DFT results

AlMe2Cl adsorbed on bare wurtzite ZnO(10-10) (coverage 0.75 per nm², intact) was studied in r2SCAN+rVV10 (remark: at best metastable, as a reacted form is lower in r2SCAN+rVV10), where its d_min(Cl_ads-Zn_surf) equals 2.33 Å, its d_min(Al_ads-O_surf) equals 1.81 Å, its largest Al-Cl bond length change upon adsorption equals 0.210 Å and its largest Al-C bond length change upon adsorption equals 0.030 Å.